Simulation summary

r2SCAN+rVV10 run on Pca2₁ HfO2 with Y on 3.12% and Ta on 3.12% of the cation sites, stress-free, one Hf30YTaO64 SQS, monodomain, 1 = long axis, 3 = polarization direction with fluorite as the nonpolar reference (remark: not checked against measurements) finished: elastic constant C11 = 402 GPa, elastic constant C22 = 414 GPa, elastic constant C33 = 400 GPa, elastic constant C23 = 134 GPa, elastic constant C13 = 118 GPa, elastic constant C12 = 156 GPa
r2SCAN+rVV10 run on polar orthorhombic (Pca21) ZrO2 with Gd on 6.25% of the cation sites and compensating vacancies on 1.56% of the O sites, (001) film at +2% biaxial strain, one quasi-random Zr30Gd2O63 cell, single domain, axis 1 the long one and 3 along the polarization as counted from fluorite (remark: not checked against measurements) finished: elastic constant C11 = 259 GPa, elastic constant C22 = 348 GPa, elastic constant C33 = 345 GPa, elastic constant C23 = 112 GPa, elastic constant C13 = 83 GPa, elastic constant C12 = 82 GPa
hybrid DFT (HSE06) run on polar orthorhombic (Pca21) Hf0.5Zr0.5O2 with Ce on 9.38% of the cation sites, stress-free, one quasi-random Zr15Hf14Ce3O64 cell, single domain, axis 1 the long one and 3 along the polarization as counted from fluorite (remark: not checked against measurements) finished: elastic constant C11 = 343 GPa, elastic constant C22 = 404 GPa, elastic constant C33 = 398 GPa, elastic constant C23 = 136 GPa, elastic constant C13 = 105 GPa, elastic constant C12 = 136 GPa
r2SCAN+rVV10 run on Pca2₁ ZrO2, (101)-oriented film, ε = -3% (biaxial), monodomain, x1 along the long cell axis, x3 along P referenced to fluorite (remark: not checked against measurements) finished: elastic constant C11 = 434 GPa, elastic constant C22 = 361 GPa, elastic constant C33 = 368 GPa, elastic constant C23 = 129 GPa, elastic constant C13 = 134 GPa, elastic constant C12 = 193 GPa
DFT-PBEsol run on wurtzite AlN with 8.33% Mg and 4.17% V on the cation sublattice, fully relaxed, single Al42Mg4V2N48 SQS, single domain (remark: not checked against measurements) finished: elastic constant C11 = 348 GPa, elastic constant C12 = 132 GPa, elastic constant C13 = 110 GPa, elastic constant C33 = 310 GPa, elastic constant C44 = 102 GPa
r2SCAN+rVV10 run on wurtzite AlN with In on 12.5% of the cation sites and Y on 12.5% of the cation sites, stress-free, one quasi-random Al36In6Y6N48 cell, single domain (remark: not checked against measurements) finished: elastic constant C11 = 312 GPa, elastic constant C12 = 134 GPa, elastic constant C13 = 116 GPa, elastic constant C33 = 292 GPa, elastic constant C44 = 90 GPa
DFT-PBEsol run on polar orthorhombic Hf0.25Zr0.75O2 (S.G. 29, Pca21), 4.69% O site vacancies, uncompensated, stress-free, one Zr24Hf8O61 SQS, monodomain, 1 = long axis, 3 = polarization direction with fluorite as the nonpolar reference (remark: not checked against measurements) finished: elastic constant C11 = 360 GPa, elastic constant C22 = 353 GPa, elastic constant C33 = 310 GPa, elastic constant C23 = 114 GPa, elastic constant C13 = 111 GPa, elastic constant C12 = 149 GPa
r2SCAN+rVV10 run on polar orthorhombic Hf0.5Zr0.5O2 (space group 29) with cation-site Co at 3.12% and compensating O vacancies on 1.56% of the O sublattice, stress-free, one Zr16Hf15CoO63 SQS, monodomain, 1 = long axis, 3 = polarization direction with fluorite as the nonpolar reference (remark: not checked against measurements) finished: elastic constant C11 = 372 GPa, elastic constant C22 = 386 GPa, elastic constant C33 = 386 GPa, elastic constant C23 = 128 GPa, elastic constant C13 = 113 GPa, elastic constant C12 = 145 GPa
r2SCAN+rVV10 run on Pca2₁ HfO2 with In on 3.12% and Ta on 3.12% of the cation sites, stress-free, one Hf30InTaO64 SQS, monodomain, 1 = long axis, 3 = polarization direction with fluorite as the nonpolar reference (remark: not checked against measurements) finished: elastic constant C11 = 401 GPa, elastic constant C22 = 415 GPa, elastic constant C33 = 403 GPa, elastic constant C23 = 134 GPa, elastic constant C13 = 117 GPa, elastic constant C12 = 155 GPa
r2SCAN+rVV10 run on wurtzite Al0.75Sc0.25N with Mg on 2.08% of the cation sites and O on 2.08% of the anion sites, fully relaxed, single Al35Sc12MgN47O SQS, single domain (remark: not checked against measurements) finished: elastic constant C11 = 326 GPa, elastic constant C12 = 147 GPa, elastic constant C13 = 130 GPa, elastic constant C33 = 242 GPa, elastic constant C44 = 104 GPa
hybrid DFT (HSE06) run on wurtzite-structure Al0.83Sc0.17N with 2.08% of its cation sites occupied by Gd, fully relaxed, single Al39Sc8GdN48 SQS, single domain (remark: not checked against measurements) finished: elastic constant C11 = 341 GPa, elastic constant C12 = 143 GPa, elastic constant C13 = 126 GPa, elastic constant C33 = 279 GPa, elastic constant C44 = 105 GPa
DFT-PBEsol run on wurtzite Al0.67Sc0.33N with La on 16.7% of the cation sites, (0001) film at +3% biaxial strain, one quasi-random Al24Sc16La8N48 cell, single domain (remark: not checked against measurements) finished: elastic constant C11 = 189 GPa, elastic constant C12 = 111 GPa, elastic constant C13 = 108 GPa, elastic constant C33 = 148 GPa, elastic constant C44 = 83 GPa
hybrid DFT (HSE06) run on wurtzite Al0.75Sc0.25N with 6.25% Mg on the cation sublattice compensated by V_N on 2.08% of N sites, fully relaxed, single Al33Sc12Mg3N47 SQS, single domain (remark: not checked against measurements) finished: elastic constant C11 = 302 GPa, elastic constant C12 = 142 GPa, elastic constant C13 = 121 GPa, elastic constant C33 = 218 GPa, elastic constant C44 = 99 GPa
hybrid DFT (HSE06) run on Pca2_1 Hf0.5Zr0.5O2:Si with 6.25% Si on the cation sublattice and 3.12% uncompensated O vacancies on the O sublattice, stress-free, one Hf15Zr15Si2O62 SQS, monodomain, 1 = long axis, 3 = polarization direction with fluorite as the nonpolar reference (remark: not checked against measurements; the polar phase is strongly distorted) finished: elastic constant C11 = 255 GPa, elastic constant C22 = 369 GPa, elastic constant C33 = 362 GPa, elastic constant C23 = 115 GPa, elastic constant C13 = 60 GPa, elastic constant C12 = 102 GPa
DFT (LDA) run on polar orthorhombic HfO2 (S.G. 29, Pca21), 3.12% O site vacancies, uncompensated, epitaxial (001) film, -2% in-plane biaxial strain, Hf32O62 supercell, single domain, 1 = long axis, 3 = direction of P with fluorite as reference (remark: not checked against measurements) finished: elastic constant C11 = 474 GPa, elastic constant C22 = 406 GPa, elastic constant C33 = 406 GPa, elastic constant C23 = 151 GPa, elastic constant C13 = 154 GPa, elastic constant C12 = 213 GPa
hybrid DFT (HSE06) run on Pca2₁ Hf0.5Zr0.5O2 with Al on 6.25% and Ta on 6.25% of the cation sites, stress-free, one Hf14Zr14Al2Ta2O64 SQS, monodomain, 1 = long axis, 3 = polarization direction with fluorite as the nonpolar reference (remark: not checked against measurements) finished: elastic constant C11 = 284 GPa, elastic constant C22 = 397 GPa, elastic constant C33 = 396 GPa, elastic constant C23 = 128 GPa, elastic constant C13 = 73 GPa, elastic constant C12 = 108 GPa
hybrid DFT (HSE06) run on wurtzite Al0.67Sc0.33N with Mg on 4.17% of the cation sites and Ti on 4.17% of the cation sites, stress-free, one quasi-random Al28Sc16Ti2Mg2N48 cell, single domain (remark: not checked against measurements) finished: elastic constant C11 = 303 GPa, elastic constant C12 = 148 GPa, elastic constant C13 = 134 GPa, elastic constant C33 = 188 GPa, elastic constant C44 = 103 GPa
hybrid DFT (HSE06) run on wurtzite Al0.67Sc0.33N with 18.8% Be on the cation sublattice compensated by V_N on 6.25% of N sites, fully relaxed, single Al23Sc16Be9N45 SQS, single domain (remark: not checked against measurements) finished: elastic constant C11 = 257 GPa, elastic constant C12 = 138 GPa, elastic constant C13 = 118 GPa, elastic constant C33 = 171 GPa, elastic constant C44 = 102 GPa
DFT (r2SCAN) run on wurtzite AlN with 8.33% Ca and 8.33% Zr on the cation sublattice, fully relaxed, single Al40Ca4Zr4N48 SQS, single domain (remark: not checked against measurements) finished: elastic constant C11 = 326 GPa, elastic constant C12 = 136 GPa, elastic constant C13 = 115 GPa, elastic constant C33 = 288 GPa, elastic constant C44 = 100 GPa
r2SCAN+rVV10 run on polar orthorhombic HfO2 (space group 29) with cation-site Y at 18.8% and compensating O vacancies on 4.69% of the O sublattice, stress-free, one Hf26Y6O61 SQS, monodomain, 1 = long axis, 3 = polarization direction with fluorite as the nonpolar reference (remark: not checked against measurements; the polar phase is strongly distorted) finished: elastic constant C11 = 354 GPa, elastic constant C22 = 408 GPa, elastic constant C33 = 406 GPa, elastic constant C23 = 137 GPa, elastic constant C13 = 118 GPa, elastic constant C12 = 129 GPa
DFT (r2SCAN) run on polar orthorhombic HfO2 (space group 29) with cation-site La at 6.25% and compensating O vacancies on 1.56% of the O sublattice, Hf30La2O63 SQS (one configuration), (111) film, in-plane strain -1% biaxial, single domain, long axis labelled 1, polarization axis labelled 3 with its sense taken from the fluorite parent (remark: not checked against measurements) finished: elastic constant C11 = 372 GPa, elastic constant C22 = 378 GPa, elastic constant C33 = 386 GPa, elastic constant C23 = 129 GPa, elastic constant C13 = 117 GPa, elastic constant C12 = 146 GPa
r2SCAN+rVV10 run on wurtzite GaN with Mg on 25% of the cation sites and Ge on 25% of the cation sites, stress-free, one quasi-random Ga24Mg12Ge12N48 cell, single domain (remark: not checked against measurements) finished: elastic constant C11 = 314 GPa, elastic constant C12 = 121 GPa, elastic constant C13 = 94 GPa, elastic constant C33 = 331 GPa, elastic constant C44 = 88 GPa
DFT-PBEsol run on wurtzite AlN with Zn on 12.5% of the cation sites and Zr on 12.5% of the cation sites, stress-free, one quasi-random Al36Zn6Zr6N48 cell, single domain (remark: not checked against measurements) finished: elastic constant C11 = 317 GPa, elastic constant C12 = 143 GPa, elastic constant C13 = 120 GPa, elastic constant C33 = 251 GPa, elastic constant C44 = 92 GPa
r2SCAN+rVV10 run on wurtzite-structure GaN with 16.7% of its cation sites occupied by In, single-domain (0001) epitaxial film, 0% biaxial strain, alloy modeled by one Ga40In8N48 SQS (remark: not checked against measurements) finished: elastic constant C11 = 332 GPa, elastic constant C12 = 133 GPa, elastic constant C13 = 100 GPa, elastic constant C33 = 362 GPa, elastic constant C44 = 86 GPa
DFT-PBEsol run on wurtzite AlN with 16.7% Ca and 16.7% Ge on the cation sublattice, fully relaxed, single Al32Ca8Ge8N48 SQS, single domain (remark: not checked against measurements) finished: elastic constant C11 = 284 GPa, elastic constant C12 = 121 GPa, elastic constant C13 = 99 GPa, elastic constant C33 = 272 GPa, elastic constant C44 = 81 GPa
DFT (LDA) run on polar orthorhombic (Pca21) ZrO2 with Gd on 3.12% of the cation sites, Sc on 3.12% of the cation sites and compensating vacancies on 1.56% of the O sites, stress-free, one quasi-random Zr30GdScO63 cell, single domain, axis 1 the long one and 3 along the polarization as counted from fluorite (remark: not checked against measurements) finished: elastic constant C11 = 383 GPa, elastic constant C22 = 382 GPa, elastic constant C33 = 372 GPa, elastic constant C23 = 134 GPa, elastic constant C13 = 130 GPa, elastic constant C12 = 163 GPa
hybrid DFT (HSE06) run on wurtzite-structure Al0.67Sc0.33N with 2.08% of its cation sites occupied by B, fully relaxed, single Al31Sc16BN48 SQS, single domain (remark: not checked against measurements) finished: elastic constant C11 = 310 GPa, elastic constant C12 = 148 GPa, elastic constant C13 = 134 GPa, elastic constant C33 = 205 GPa, elastic constant C44 = 106 GPa
DFT (LDA) run on ZrO2:Ce (Pca2₁, Ce on 6.25% of cation sites), Zr30Ce2O64 SQS (one configuration), (111) film, in-plane strain +3% biaxial, single domain, long axis labelled 1, polarization axis labelled 3 with its sense taken from the fluorite parent (remark: not checked against measurements) finished: elastic constant C11 = 292 GPa, elastic constant C22 = 363 GPa, elastic constant C33 = 361 GPa, elastic constant C23 = 114 GPa, elastic constant C13 = 87 GPa, elastic constant C12 = 106 GPa
r2SCAN+rVV10 run on polar orthorhombic (Pca21) HfO2 with Sc on 3.12% of the cation sites and H on 1.56% of the anion sites, stress-free, one Hf31ScO63H SQS, monodomain, 1 = long axis, 3 = polarization direction with fluorite as the nonpolar reference (remark: not checked against measurements) finished: elastic constant C11 = 408 GPa, elastic constant C22 = 412 GPa, elastic constant C33 = 405 GPa, elastic constant C23 = 133 GPa, elastic constant C13 = 119 GPa, elastic constant C12 = 156 GPa
DFT (r2SCAN) run on wurtzite AlN with 8.33% Zn and 8.33% Ti on the cation sublattice, single-domain (0001) epitaxial film, +2% biaxial strain, alloy modeled by one Al40Zn4Ti4N48 SQS (remark: not checked against measurements) finished: elastic constant C11 = 340 GPa, elastic constant C12 = 116 GPa, elastic constant C13 = 110 GPa, elastic constant C33 = 275 GPa, elastic constant C44 = 117 GPa
hybrid DFT (HSE06) run on polar orthorhombic Hf0.75Zr0.25O2 (S.G. 29, Pca21), 3.12% O site vacancies, uncompensated, stress-free, one Hf24Zr8O62 SQS, monodomain, 1 = long axis, 3 = polarization direction with fluorite as the nonpolar reference (remark: not checked against measurements) finished: elastic constant C11 = 369 GPa, elastic constant C22 = 403 GPa, elastic constant C33 = 382 GPa, elastic constant C23 = 127 GPa, elastic constant C13 = 105 GPa, elastic constant C12 = 143 GPa
DFT (LDA) run on wurtzite GaN with 12.5% Zn and 4.17% W on the cation sublattice, fully relaxed, single Ga40Zn6W2N48 SQS, single domain (remark: not checked against measurements) finished: elastic constant C11 = 333 GPa, elastic constant C12 = 135 GPa, elastic constant C13 = 102 GPa, elastic constant C33 = 352 GPa, elastic constant C44 = 84 GPa